{"compound": "w-BN", "space_group": "P63mc", "system": "-2.25% biaxial strain in the (0001) plane, other dimensions held", "method": "PBEsol", "E_strain [meV/atom]": 22.25, "average in-plane stress (tensile positive) [GPa]": -27.33}
{"compound": "kesterite Cu2ZnSnS4", "system": "shear strain of +2.25% between the [100] and [001] directions", "method": "PBE", "E_strain [meV/atom]": 1.332, "τ_shear [GPa]": 0.935}
{"compound": "Fe4CoPt2Ni", "space_group": "#38", "system": "shear strain of +1.8% between the [001] and [010] directions", "method": "EAM (force field)", "E_strain [meV/atom]": -0.736, "τ_shear [GPa]": -2.114}
{"compound": "hexagonal Na3Sb", "system": "+2.4% (11-20) biaxial strain, out-of-plane dimension fixed", "method": "PBEsol", "E_strain [meV/atom]": 3.276, "average in-plane stress (tensile positive) [GPa]": 1.087}
{"compound": "HfZr3Ti2N6", "space_group": "#164", "system": "uniaxial strain ε = +2% along [11-20]", "method": "SevenNet-l3i5 (machine-learned potential)", "E_strain [meV/atom]": 3.997, "tension-positive uniaxial stress [GPa]": 5.638}
{"compound": "zinc-blende CdSe", "system": "biaxial ε_∥ = +0.75%, (111) plane", "method": "PBEsol", "E_strain [meV/atom]": 0.666, "average in-plane stress (tensile positive) [GPa]": 0.634}
{"compound": "Na2Mg2CS", "space_group": "P4mm", "system": "+1.5% biaxial strain in the (001) plane, other dimensions held", "method": "SevenNet-l3i5 (machine-learned potential)", "E_strain [meV/atom]": 1.835, "average in-plane stress (tensile positive) [GPa]": 1.037}
{"compound": "K2Hf2O5", "space_group": "#52", "system": "biaxial ε_∥ = -2.25%, (001) plane", "method": "PBEsol", "remark": "doubtful", "E_strain [meV/atom]": 10.95}
{"compound": "ordered W0.25Mo0.75Te2", "space_group": "#44", "system": "-2.4% (010) biaxial strain, out-of-plane dimension fixed", "method": "rVV10", "remark": "doubtful", "E_strain [meV/atom]": 14.62}
{"compound": "TiSiC2", "space_group": "P3m1", "system": "-0.75% biaxial strain in the (0001) plane", "method": "MACE-MPA-0+D3(BJ) (machine-learned potential)", "E_strain [meV/atom]": 0.862, "average in-plane stress (tensile positive) [GPa]": -1.448}
{"compound": "TiSiO4", "space_group": "#216", "system": "biaxial ε_∥ = -0.75%, (001) plane", "method": "LDA+U", "E_strain [meV/atom]": 0.570, "average in-plane stress (tensile positive) [GPa]": -0.594}
{"compound": "V6PN2", "space_group": "P-31m", "system": "+2.25% shear strain between [11-20] and [1-100]", "method": "MACE-MPA-0 (machine-learned potential)", "E_strain [meV/atom]": 1.051, "τ_shear [GPa]": 1.279}
{"compound": "Fe3Ni2", "space_group": "#69", "system": "biaxial ε_∥ = +0.5%, (001) plane", "method": "MACE-MPA-0 (machine-learned potential)", "E_strain [meV/atom]": 0.517, "average in-plane stress (tensile positive) [GPa]": 1.410}
{"compound": "wurtzite AlSb", "system": "biaxial ε_∥ = +2.4%, (0001) plane", "method": "CHGNet 0.3.0 (machine-learned potential)", "E_strain [meV/atom]": 6.550, "average in-plane stress (tensile positive) [GPa]": 1.293}
{"compound": "Ba2SnTiO6", "space_group": "Amm2", "system": "+1% biaxial strain in the (001) plane, other dimensions held", "method": "PET-MAD-S 1.6 (machine-learned potential)", "E_strain [meV/atom]": 2.956, "average in-plane stress (tensile positive) [GPa]": 3.392}
{"compound": "CdIn2SnSb4", "space_group": "Cm", "system": "+1.5% biaxial strain in the (001) plane", "method": "PET-OMAD-S (machine-learned potential)", "E_strain [meV/atom]": 3.389, "average in-plane stress (tensile positive) [GPa]": 1.009}